Within hybrid DFT (HSE06), CoIrCu4In6 (space group C2/m) (remark: doubtful: the cell and its end members may not have kept one structure) is found to have a ΔE_mix vs. P-3m1 CoCu2In3 and P-3m1 IrCu2In3 of -1.025 meV per atom.